Calculated properties

Cu-In compound CuIn2 (Fm-3m) by anisotropic Eliashberg theory in r2SCAN => T_c (anisotropic Eliashberg, r2SCAN) 0.0 K
CsSnIBr2 (Pmc21) by r2SCAN+rVV10 (remark: without LO-TO splitting) => ω_max(Γ) 157 1/cm
jeppeite (K2Ti6O13) by HSE06, of the electrons alone, at long wavelengths => optical anisotropy Δn 0.216, refractive index 2.084
tungsten beryllium boride WBeB (P-6m2) by r2SCAN meta-GGA => r2SCAN square-wire resistivity ρ (w = 8 nm, T = 300 K) 15.1 μΩ·cm
magnesium gallium germanide MgGaGe (P4/nmm) by r2SCAN meta-GGA => ΔH_f 0.03 eV per atom
Ti4CNF4 (P2/m), wavelength: 633, thickness: 10 by PBEsol, for the best-conducting or the mean polarisation => lowest plasmon energy ħω_p (highest-conductivity or averaged polarization) 3.16 eV
TlHF2 (I4/mcm) by r2SCAN meta-GGA => ΔH_f -1.83 eV per atom
barium tin hydride BaSnH (Cmcm) by r2SCAN+rVV10 => ΔH_f -0.66 eV per atom
BOF (Pmn21) by r2SCAN meta-GGA => E_compound − E_competing phases 37 meV atom⁻¹
Sc2O2ICl (Pmm2) by r2SCAN+D4 => effective mass of electrons 1.68 m₀
KAs4O6I (P6/mmm) by HSE06 hybrid DFT => theoretical lowest direct bandgap 4.19 eV
yttrium silver sulfide YAgS2 (I41md) by r2SCAN+rVV10 => ΔH_f -1.55 eV per atom
palladium platinum indium phosphide Pd4PtInP (P4/mmm) by DFT (PBEsol) => phonon contribution to the resistivity at room temperature along the best-conducting axis 9.82 μΩ·cm, ratio of the resistivity along the least conductive direction to that along the most conductive 1.52, Ziman resistivity ρ_e-ph at T = 77 K 2.24 μΩ·cm, temperature coefficient of resistivity (TCR) due to electron-phonon scattering at room temperature 0.36 % per K, electron momentum relaxation time at room temperature (Drude model) 31.8 fs, PBEsol plasma energy 3.48 eV
strontium zirconium nitride SrZrN2 (R-3m) by QSGW with the vertex => vertex-corrected QSGW band gap 1.58 eV, minimum direct band gap from QSGW with vertex corrections 2.10 eV
Pd-Hg compound Pd2Hg (Cmmm) by r2SCAN meta-GGA => phonon-limited resistivity at room temperature along the most conductive direction (r2SCAN) 6.01 μΩ·cm
PbIF (P4/nmm) by rev-vdW-DF2 => ΔH_f -1.55 eV per atom